Calculated properties

1. gaseous CrO2(OiPr)2, name: diisopropoxodioxochromium: ωB97X-D3(BJ) shortest Cr-O distance (center to ligand) 1.548 Å, longest Cr-O distance (center to ligand) 1.730 Å, smallest O-Cr-O angle 108 degrees, largest O-Cr-O angle 112 degrees